Computed values

With TASK, we obtain for a (001)-oriented tetragonal ordered PbS0.5Se0.5 surface [P4/nmm] (d_slab = 12.3 Å) an ionization potential of 4.4 eV. With r2SCAN+SOC, we obtain for In(Mg) (10-fold site) in rhombohedral Mg4PtSn [R-3m] (2.08% In-doped) (remark: doubtful: the k-mesh, or the interpolation on it, may be too coarse) a density of states within about 0.4 eV of the Fermi level of 0.370 states/eV per atom. With r2SCAN+rVV10, we obtain for Cu(Au) in hexagonal Ti3Co2Au3 [P-62m] (substitution level 1/9) a substitution energy of 0.5 eV. With vdW-DF3-opt2, we obtain for LiTl4F5 [I4/m] a theoretical widest gap near the Fermi level of 2.426 eV and a theoretical gap between filled and empty levels of 2.426 eV.